formula & space group & case & theory & remark & result \\
\hline
trigonal Mg3Zn5O8 & P3m1, trigonal & +2% strain applied along the [1-100] axis & rigid-ion Morse (force field) & - & total energy per atom referenced to zero strain 1.381 meV atom⁻¹; stress along the uniaxial loading direction (positive for tension) 1.905 GPa \\
Sn2PI & Pmc21 & -0.75% biaxial strain in the (100) plane & r²SCAN+rVV10 & doubtful: it includes the strain energy of another functional's geometry & total energy per atom referenced to zero strain 0.495 meV atom⁻¹ \\
2H-SnS2 & P-3m1 & +2.25% shear strain between [11-20] and [0001] & MACE-MPA-0+D3(BJ) (machine-learned potential) & - & total energy per atom referenced to zero strain 0.464 meV atom⁻¹; σ_shear 0.296 GPa \\
orthorhombic Ba2SrTi3O9 & Amm2, orthorhombic & -1.5% biaxial (001) strain at constant perpendicular cell length & DFT-PBEsol & - & total energy per atom referenced to zero strain 7.817 meV atom⁻¹; average in-plane normal stress (+ tensile, − compressive) -6.621 GPa \\
In2Ga2Se3Te & P3m1 & -1.5% biaxial strain in the (0001) plane & PBE+D3(BJ) & - & total energy per atom referenced to zero strain 3.587 meV atom⁻¹; average in-plane normal stress (+ tensile, − compressive) -1.313 GPa \\
AuAgHg2 & Pmm2 & -2.25% biaxial strain in the (001) plane & DFT-PBEsol & doubtful & total energy per atom referenced to zero strain 6.156 meV atom⁻¹ \\
rhombohedral Ga2S3 & R-3c, rhombohedral & +1.2% biaxial strain parallel to (0001) & DFT-PBE & - & total energy per atom referenced to zero strain 2.745 meV atom⁻¹; average in-plane normal stress (+ tensile, − compressive) 2.103 GPa \\
rhombohedral Ni3In2 & R-3m, rhombohedral & +3.6% [11-20]/[1-100] shear strain & PET-OMAD-S (machine-learned potential) & - & total energy per atom referenced to zero strain 3.309 meV atom⁻¹; σ_shear 1.988 GPa \\